Computed values

compound; space group; system; theory; remark; result
5-layer stack of MoS2 in AbA BaB CbC BcB CbC stacking; -; stacking listed bottom to top, anions in uppercase; optB86b-vdW; not checked against measurements; "separation of the closest atomic planes of layers 1 and 2 (numbered bottom to top) 3.058 Å; separation of the closest atomic planes of layers 2 and 3 (numbered bottom to top) 3.047 Å; separation of the closest atomic planes of layers 3 and 4 (numbered bottom to top) 3.058 Å; separation of the closest atomic planes of layers 4 and 5 (numbered bottom to top) 3.058 Å"
gas-phase dissociative electron attachment e⁻ + ZrF(NMe2) → Zr(NMe2)⁻ + F; -; -; B2GP-PLYP-D3(BJ)//ωB97X-D3(BJ); "not checked against measurements; a ground state's spin is unsure; spin-contaminated"; thermochemical threshold at 0 K 6.34 eV
gas-phase DEA pathway from ReO₂(NH₂) to the fragment anion NH₂⁻ and its neutral counterpart ReO₂; -; -; PBE0-D3(BJ)//ωB97X-D3(BJ); not checked against measurements; thermochemical threshold at 0 K 4.02 eV
bare W(110) vs. amorphous Si₃N₄ (4.3 nm⁻² NH₂, 4.3 nm⁻² NH); -; "initial uptake of Mo(CO)6 after the inhibitor 1,2,4-triazole (100 Pa; a layer with a one-molecule gap in each cell wherever it stays), precursor gas at 10 Pa"; transition-state theory on rev-vdW-DF2//r2SCAN+rVV10 (no better than guessing on published processes); "this method missed its lab check on sticking probabilities; first steps on ideal surfaces, not a film's selectivity; one patch of a glass that a learned potential made; the slab has a lower form; this approach missed its lab check on selectivity; uptake on W(110) may be too high"; "log10 of the uptake rate ratio of W(110) to Si₃N₄ at 150 °C 13.2; log10 of the uptake rate ratio of W(110) to Si₃N₄ at 250 °C 11.5; log10 of the uptake rate ratio of W(110) to Si₃N₄ at 350 °C 10.3"
(OH + H)/Si(100)-(2×1) (one pair per dimer, all OH on one side of the row); -; Hf atom (bonded to 4 F, and to 2 O of the surface) of intact adsorbed HfF4, adsorbed at an areal density of 0.85/nm²; r2SCAN ΔSCF on r2SCAN+rVV10 geometries; "its lab check passed, but had no case like this; its calibration, in a metal, may not carry over; less sure, as electrons probably drifted into a level that the hole pulls down; less sure for a transition metal in a compound"; Hf 4f7/2 binding energy (referenced to the vacuum level of the adsorbate-free surface, calibrated to one measured line) 21.87 eV
single Cd atom on Se-deficient freestanding monolayer 1H-WSe₂, one Se atom removed from the top surface; -; deposited from above, final relaxed position, 80 atoms in the periodic sheet; HSE06+rVV10 on r2SCAN+rVV10 geometries; -; "HOMO energy relative to the vacuum level on the atom's side -4.98 eV; lowest unoccupied level relative to vacuum on the atom side -3.89 eV"
Al replacing a host Hf atom at the head-to-tail 90° domain wall lying in the (011) plane of orthorhombic HfO₂ (Pca2_1, No. 29); -; twin operation (a,c,b) swapping the b and c axes, q = -1, defect position (0.5, 0.5, 0) in the non-polar parent cell, wall area per defect 74 Å²; LDA on r2SCAN+rVV10 geometries; "not checked against measurements; the two domains differ here, though by symmetry they shouldn't; the periodic cell distorts the wall's potential step; uncorrected for its images' field, which can attract the wall"; defect energy offset between the two domains, magnitude 0.023 eV
PtSi; Pnma; free-standing 0.18 nm thick (010) film, 1 atomic layer; PBEsol on rescaled r2SCAN geometries; "not checked against measurements; as cut, the layer is separate chains rather than a bonded sheet; partly reconstructed from the ideal cut"; "energy ΔE above the bulk crystalline phase (T = 0 K) 1.900 eV atom⁻¹; energy relative to bulk, normalised to the nominal surface area (T = 0 K) 1.84 J/m²"
amorphous indium gallium zinc oxide with an atomic ratio of In:Ga:Zn = 2:1:1; -; "In atom (bonded to 5 O; 2.94 Å from the defect) at an O vacancy holding two H (charge +2; as one H on metal and a hydroxyl; the missing O was bonded to 1 In, 1 Ga and 1 Zn; nearest metals Ga at 1.8 Å, Zn at 2.1 Å, In at 2.1 Å, Ga at 3.0 Å and Zn at 3.6 Å)"; LAK on r2SCAN geometries; "such values missed their lab check, which had only other elements; a learned potential made the glass; includes a lasting rearrangement of the glass"; ¹¹⁵In C_Q -243 MHz
Mo atom at an interstitial site inside a suspended 2H-MoTe₂ monolayer; -; -; HSE; not checked against measurements; binding energy of the free neutral atom to the sheet (positive if bound) 3.37 eV
gold; Fm3̄m; [111] tensile deformation with full transverse and shear relaxation; GGA-PBEsol; -; "σ_true at 1% tensile strain 0.93 GPa; σ_true at 2.5% tensile strain 2.39 GPa; σ_true at 5% tensile strain 4.77 GPa"
titanium disilicide; Fddd; interstitial silicon (Siᵢ), axes labelled so that c > b > a; r²SCAN; not checked against measurements; effective defect formation energy in the stoichiometric compound at 300 °C 2.34 eV
4H-SiC(0001̄), otherwise H-terminated; -; reaction Cl* → Cl(g) (desorption of a radical) at a surface C atom, H on an adjacent C, 0.98 nm² surface cell; ωB97M-V//r2SCAN+rVV10; not checked against measurements; desorption reaction energy 3.91 eV
amorphous indium gallium zinc oxide with an atomic ratio of In:Ga:Zn = 2:2:1; -; "O atom (bonded to 3 In and 1 Ga; 3.23 Å from the defect) at interstitial H (charge -1; as a hydroxyl; nearest metals In at 2.6 Å, In at 2.8 Å, In at 2.9 Å, Ga at 3.0 Å and In at 3.1 Å)"; r²SCAN; "such values missed their lab check; a learned potential made the glass; the structure isn't a minimum in HSE06; metals trap two of the electrons, and in HSE06 such forms are almost never as stable as charge +1; includes a lasting rearrangement of the glass"; "¹⁷O QCC (C_Q) 3.27 MHz; EFG tensor asymmetry 0.73"
reaction iPr-amd* → CH3CH(CH2)NC(CH3)NCH(CH3)CH3* + H* on Co/Si-terminated CoSi(100); -; iPr-amd: N,N'-diisopropylacetamidinate; rev-vdW-DF2; this method missed its lab check; transition-state energy relative to the adsorbed reactant 0.58 eV
reaction SnCl₂(NH₂)(g) + e⁻ → SnCl₂⁺(g) + NH₂(g) + 2e⁻; -; -; ωB97M-V//ωB97X-D3(BJ); not checked against measurements; thermochemical threshold at 0 K 11.20 eV
second transition state (TS2) in the mechanism by which H₂SO₄ cleaves the Si–O bond of Si(OH)F₂-OSiH₃ (a cluster representing SiO₂) in water; -; "3 further explicit waters, etchant at 1 mol/L, its parts already together, associative path; at this point: H transfer"; ωB97M-V/SMD//B3LYP-D4; -; "Wiberg bond index of the Si–O bond to the leaving group 0.48; partial charge on the central Si from IAO population analysis 1.97 e; IAO charge q(O) of the leaving atom -0.91 e"
amorphous indium gallium zinc oxide with an atomic ratio of In:Ga:Zn = 3:1:2; -; "O atom (bonded to 2 In, 1 Ga and 1 Zn; 3.48 Å from the defect) at an O vacancy (charge 0; the missing O was bonded to 1 In, 1 Ga and 2 Zn; nearest metals Ga at 1.8 Å, Zn at 1.9 Å, Zn at 2.4 Å, In at 2.5 Å and In at 3.4 Å)"; r²SCAN; "such values missed their lab check; a learned potential made the glass"; "¹⁷O QCC (C_Q) 4.08 MHz; EFG tensor asymmetry 0.75"
reaction Cu(cyclo[CH2CH2CHCHCH2CHCHCH])* → Cu* + cyclo[CH2CH2CHCHCH2CHCHCH]* on Al-terminated θ-CuAl2(001); -; -; harmonic transition-state theory on r2SCAN+rVV10//rev-vdW-DF2; "the same calculation in rev-vdW-DF2 missed its lab check on barriers; the saddle has no imaginary mode on a rigid slab; the surface itself rearranges"; "decadic logarithm of the forward rate coefficient in s⁻¹ at 200 °C 6.8; decadic logarithm of the forward rate coefficient in s⁻¹ at 300 °C 7.9; decadic logarithm of the forward rate coefficient in s⁻¹ at 400 °C 8.7"
the gas-phase ion-pair formation e⁻ + AuMe(CNMe) → Au(CNMe)⁺ + CH3⁻ + e⁻; -; CNMe: methyl isocyanide; PBE0-D3(BJ)//ωB97X-D3(BJ); not checked against measurements; thermochemical threshold at 0 K 9.86 eV
bare (110)-oriented molybdenum surface; -; "C atom (bonded to 3 H and N; one of 2 alike) of intact adsorbed SiMe3(NMe2), adsorbed at an areal density of 0.89/nm²"; r2SCAN on r2SCAN+rVV10 geometries; at best metastable, as a reacted form is lower; "Q_Bader of C (ground state) 0.26 e; QTAIM charge of C in the presence of the core hole, including the hole's charge -0.81 e; ΔN_Bader of the adsorbate (core-hole state minus ground state, overestimates charge transfer) 0.46"
amorphous TiO₂ with 4.1 OH/nm²; -; "reaction [C2H3O2]* + Ru(tmm)(CO)3 → [C2H3O2]Ru(tmm)(CO)2* + CO (Ru(tmm)(CO)3 = tricarbonyl(trimethylenemethane)ruthenium) at a full inhibitor layer of acetic acid (bound by AcOH + OH* → C2H3O2* + H2O; 4.1 per nm²), in-plane cell area 1.46 nm²"; ωB97M-V//r2SCAN+rVV10; "not checked against measurements; an unconfirmed saddle; one patch of a glass that a learned potential made"; "ΔE_TS (vs. separated reactants) 0.96 eV; ΔE‡ (from the adsorbed state) 1.81 eV"
MoBr₂⁺ + Br + 2e⁻ channel in electron ionization of gaseous MoBr₃; -; -; ωB97M-V//ωB97X-D3(BJ); not checked against measurements; thermochemical threshold at 0 K 11.73 eV
gas-phase oxygen atom transfer (OAT) reaction of WOCl₄ with CO forming WCl₄ and CO₂; -; -; ωB97X-D3(BJ); -; "entropy of the singlet transition state relative to the separated reactants at 298 K and 1 bar -151.6 J/(mol K); ZPE(TS) − ΣZPE(isolated reactants) for the singlet path 6.1 kJ mol⁻¹"
the gas-phase ligand exchange BCl3 + AlH3 → BHCl2 + AlH2Cl; -; -; ωB97M-V//ωB97X-D3(BJ); not checked against measurements; singlet TS enthalpy at 298 K with respect to the isolated reactants (step 2 of 2) -97.3 kJ mol⁻¹
polar orthorhombic Hf₀.₅Zr₀.₅O₂ (space group Pca2₁); -; (101) film, +1% epitaxial strain, one Hf₁₆Zr₁₆O₆₄ SQS supercell; r2SCAN+rVV10; -; "Bader charge of Hf (average) 2.73 e; Bader charge of Zr (average) 2.69 e; Bader charge of O (average) -1.36 e"
the gas-phase reaction Ti(vinyl)(NMe2)3 → TiH(NMe2)3 + C2H2; -; -; PBE0-D3(BJ); not checked against measurements; "ΔH‡_298K for a single step 209.1 kJ mol⁻¹; entropy of activation at 298 K and 1 bar (one step) -11 J/(mol K)"
gaseous V(OMe); -; name: methoxovanadium; binary-encounter-Bethe (BEB) theory on Hartree-Fock orbitals with an ωB97M-V threshold; "not checked against measurements; Hartree-Fock's electronic state may differ from DFT's"; "50 eV total electron ionisation (EI) cross-section 8.11 Å²; 70 eV total electron ionisation (EI) cross-section 8.49 Å²; 100 eV total electron ionisation (EI) cross-section 8.31 Å²; 200 eV total electron ionisation (EI) cross-section 6.79 Å²; 500 eV total electron ionisation (EI) cross-section 4.14 Å²; 1000 eV total electron ionisation (EI) cross-section 2.56 Å²"
amorphous indium gallium zinc oxide with an atomic ratio of In:Ga:Zn = 1:1:4; -; "O atom (of a hydroxyl; neighbours Zn at 2.01 Å (which has 4 O), Zn at 2.12 Å (4 O), In at 2.14 Å (5 O); H at 1.011 Å; 1.01 Å from the defect) at interstitial H (charge +1; as a hydroxyl; nearest metals Zn at 2.3 Å, Zn at 2.4 Å, Zn at 2.4 Å, In at 2.5 Å and Zn at 2.6 Å), smeared by 1 eV, energy axis anchored to the peak position measured for ZnO"; r2SCAN with a full core hole; "such values missed their lab check; a learned potential made the glass; includes a lasting rearrangement of the glass"; "O K-edge absorption onset at a cross section of 0.25 Mb 533.15 eV; centre of gravity of the oxygen K-edge X-ray absorption spectrum over 528–548 eV 539.67 eV; O K-edge XANES peak energy (peak 1 of 2) 538.8 eV; energy of the 2nd of 2 maxima in the oxygen K-edge X-ray absorption spectrum 545.8 eV"
the aqueous equilibrium [NbO(OH)3(H2O)2] + NO3⁻ + H⁺ ⇌ [NbO(NO3)(OH)2(H2O)2] + H2O; -; ligand, in any protonation state: nitrate; PBE0-D3(BJ)/SMD//B3LYP-D4 with no outer waters and a literature proton hydration energy; not checked against measurements, and ωB97M-V/SMD's mean absolute error on binding constants is 8.1 log units; log K_eq at 25 °C 2.4
bare bixbyite Y₂O₃(111) surface; -; top Y atom (originally bonded to 5 O) carrying 1 hfac (the surface has 1 H on its O atoms), 1.94 nm² slab cell; r2SCAN+rVV10; a state may be metastable; "atomic charge of Y from Bader analysis 2.21 e; summed ligand Bader charge -0.96 e; outward movement of the Y atom 0.04 Å; smallest bond length linking the yttrium atom to the surface 2.15 Å; number of surface bonds retained by the Y atom 5"
gaseous MgEtCl; -; name: chloro(ethyl)magnesium; ωB97M-V without VV10//ωB97X-D3(BJ); -; permanent dipole moment 2.29 D